Calculated properties

| Formula | Case | Functional | Remark | Energy of the solute at its most stable segregation site minus that at an interstitial site in bulk CoSi [eV] |
|---|---|---|---|---|
| interstitial O at the coincidence interface of B20 CoSi(001) with O-terminated α-quartz SiO2(0001) | one solute atom per 1.54 nm², matched at 8:7 surface cells, rotated by 0°, SiO2 strained by 2.9% and 1.8% | RPBE | not checked against measurements; an idealized interface, with no sites tried inside the SiO2; the partner has distorted; the host has moments that may be an artifact; the interface was relaxed in a higher electronic state | -4.24 |